At the HSE06 with spin-orbit coupling where it matters, at 300 K level, magnesium metaborate (C2/c, No. 15) shows an electron density-of-states effective mass (HSE06) of 0.59 m_0.

At the r2SCAN+rVV10 with HSE06 band edges level, corundum-type Al2O3 (0001) with an Ir (111) overlayer shows an E_c − E_F at the interface of 6.07 eV.